Within SevenNet-l3i5 (machine-learned potential), ordered Sn₀.₅Si₀.₅O₂ (space group Cmmm, No. 65) (remark: without LO-TO splitting) is found to have a maximum zone-center phonon frequency (no LO-TO splitting) of 800 cm⁻¹.
beryllium copper oxide (Be₃CuO₄) (space group Amm2, No. 38) was studied in SevenNet-0 (machine-learned potential) (remark: without LO-TO splitting), where its maximum zone-center phonon frequency (no LO-TO splitting) equals 770 cm⁻¹.